1. TmPt2B [P6_222]: DFT (r2SCAN) density ρ 14.90 g/cm^3, E_compound − E_competing phases -72 meV/atom, N(E_F) 0.19 per eV per atom